r²SCAN+D4 gives TaIBr4 (C2/m) a net magnetization of 0.00 μ_B/atom.
GGA-PBE gives WB₆ (#194) a net magnetization of 0.00 μ_B/atom.
r²SCAN gives CsLi3(N3)4 (C2) a net magnetization of 0.00 μ_B/atom.
r²SCAN+rVV10 gives PdK₂I₄ (#123) a net magnetization of 0.00 μ_B/atom.
HSE predicts that Li₇N₂Cl (#166) has a net magnetization of 0.00 μ_B/atom.
GGA-PBE predicts that NiAgF₃ (#62) has a net magnetization of 0.00 μ_B/atom.
GGA-PBE predicts that Rb2LiVS4 (Fddd) has a net magnetization of 0.00 μ_B/atom.
r²SCAN gives TiGdO₃Cl (#12) (remark: the magnetic order is undecided) a net magnetization of 0.00 μ_B/atom.
r²SCAN gives Ni₇Ta₂Ti₄ (#166) (remark: the magnetic order is undecided) a net magnetization of 0.00 μ_B/atom.
r²SCAN+rVV10 gives MnNi₂GeO₆ (#12) a net magnetization of 0.00 μ_B/atom.
r²SCAN+rVV10 predicts that Ru₂SrO₆ (#162) has a net magnetization of 0.00 μ_B/atom.
r²SCAN predicts that CrZnSe₂ (#122) has a net magnetization of 1.00 μ_B/atom.
r²SCAN gives MgBe5P4 (P21/c) a net magnetization of 0.00 μ_B/atom.
r²SCAN gives tetragonal InTe (I4/mcm) a net magnetization of 0.00 μ_B/atom.
r²SCAN+rVV10 gives NbAgK₂S₄ (#70) a net magnetization of 0.00 μ_B/atom.
r²SCAN+U gives FeNa₂TeO₆ (#5) (remark: the magnetic order is undecided) a net magnetization of 0.40 μ_B/atom.
GGA-PBE predicts that CrBO₃ (#12) has a net magnetization of 0.00 μ_B/atom.
r²SCAN gives Yb3TlN (Pm-3m) a net magnetization of 0.00 μ_B/atom.
r²SCAN gives Mo₄AgO₆F₁₄ (#2) a net magnetization of 0.00 μ_B/atom.
Experimentally, Fe2Y (Fd-3m) has a saturation moment per atom of 0.967 μB (cubic, magnetization). r²SCAN gives C15 Fe₂Y (#227) a net magnetization of 1.23 μ_B/atom.
r²SCAN predicts that Tm₄Ba₃O₉ (#155) (remark: 4f moments left out) has a net magnetization of 0.00 μ_B/atom.
r²SCAN gives AgTiF5 (Imm2) a net magnetization of 0.00 μ_B/atom.
GGA-PBE gives NaAlH4 (C2) a net magnetization of 0.00 μ_B/atom.
r²SCAN predicts that Al₂Re₃ (#139) has a net magnetization of 0.15 μ_B/atom.
GGA-PBE predicts that BaMg2FeTe4I (I4/mcm) has a net magnetization of 0.00 μ_B/atom.
r²SCAN gives Al2SiO5 (P21/m) a net magnetization of 0.00 μ_B/atom.
GGA-PBE predicts that hexagonal FeMnP (#189) has a net magnetization of 1.38 μ_B/atom.
r²SCAN+rVV10 predicts that BiSmPo (#62) (remark: 4f moments left out) has a net magnetization of 0.00 μ_B/atom.
r²SCAN+rVV10 predicts that CdPrCsTe₃ (#63) (remark: 4f moments left out) has a net magnetization of 0.00 μ_B/atom.
r²SCAN gives BeLaSi (#194) a net magnetization of 0.20 μ_B/atom.
r²SCAN+rVV10 predicts that TiZrCl₆ (#5) has a net magnetization of 0.00 μ_B/atom.
GGA-PBE gives Al₃Be₂Cu₃Ta₄ (#38) a net magnetization of 0.00 μ_B/atom.